With DFT (r2SCAN), we obtain for Cl substituting for Co at the coincidence interface of B20 CoSi(001) with Ti(0001) (one solute atom per 1.15 nm², matched at 6:15 surface cells, rotated by 0°, Ti strained by 3.4% and -0.5%) (remark: not checked against measurements; an idealized interface, with no sites tried inside the Ti; the partner has distorted; r2SCAN probably overstates its magnetism; a lower, rearranged form isn't counted; the host has moments that may be an artifact; the interface was relaxed in a higher electronic state; the conductor would break within itself first) a free-surface segregation energy (substitutional, bulk CoSi reference, solute on the CoSi fracture face, negative = binding) of -7.78 eV.